formula  system  method  remark  energy of the transition state relative to the neutral passivated site alone and an electron at the conduction edge of Si [eV]
Si dangling bond with mixed back-bonding (two O, one Si) near SiO2-covered Si(001), model 2  0.9 Å into the amorphous SiO2 from interface 1, total charge -1, reaction: Si-H → H in one of that atom's back bonds  r2SCAN meta-GGA  one path at one site in one model; the bonds that change differ from those named; the same calculation in HSE06 missed its lab check  2.54